Calculated properties

Formula, Space group, Theory, ρ [g/cm³], Decomposition energy (negative if stable) [meV atom⁻¹], Atomization energy per atom [eV/atom], Density of states at the Fermi level [per eV per atom]
ordered Sc4.5Al1.5N, #164, r2SCAN meta-GGA, 3.29, 35, 4.95, 0.76
CuPdS2 (copper palladium sulfide), #131, r2SCAN meta-GGA, 5.37, 31, 3.82, 0.52
Ni-Pd compound Ni4Pd, #71, r2SCAN meta-GGA, 9.84, 42, 4.51, 1.20
Sc2Mg5In, Amm2, r2SCAN meta-GGA, 3.03, 25, 2.53, 0.58